Simulation summary

Crystal, Case, Theory, Remark, Result
amorphous In-Zn oxide (In:Zn = 1:5), "Zn atom (bonded to 4 O; 1.73 Å from the defect) at an O vacancy (charge +2; the missing O was bonded to 1 In and 3 Zn; nearest metals Zn at 1.7 Å, Zn at 1.9 Å, Zn at 2.5 Å, In at 2.7 Å and Zn at 3.3 Å)", r²SCAN, such values missed their lab check; a learned potential made the glass; includes a lasting rearrangement of the glass, quadrupole coupling C_Q of ⁶⁷Zn 11.0 MHz; field-gradient asymmetry η 0.61
amorphous InZnO_x (In/Zn = 1/2), "Zn atom (bonded to 4 O at 1.96 to 2.03 Å), melt-quench model no. 5, without defects", HSE06 on r²SCAN geometries, such values missed their lab check; a learned potential made the glass, quadrupole coupling C_Q of ⁶⁷Zn 21.2 MHz
amorphous GaZnO_x (Ga/Zn = 1/2), "Zn atom (bonded to 3 O; to 4 O without the defect; 1.58 Å from the defect) at an O vacancy (charge 0; the missing O was bonded to 1 Ga and 2 Zn; nearest metals Zn at 1.6 Å, Zn at 1.6 Å, Ga at 1.6 Å, Zn at 3.3 Å and Zn at 3.4 Å)", HSE06 on r²SCAN geometries, such values missed their lab check; a learned potential made the glass, quadrupole coupling C_Q of ⁶⁷Zn -15.8 MHz
amorphous GaZnO_x (Ga/Zn = 1/5), "Zn atom (bonded to 3 O; 3.53 Å from the defect) at an O vacancy holding one H (charge +1; as H on metal; the missing O was bonded to 1 Ga and 3 Zn; nearest metals Ga at 1.8 Å, Zn at 2.0 Å, Zn at 2.5 Å, Zn at 2.7 Å and Ga at 3.2 Å)", HSE06 on r²SCAN geometries, such values missed their lab check; a learned potential made the glass, quadrupole coupling C_Q of ⁶⁷Zn 58.8 MHz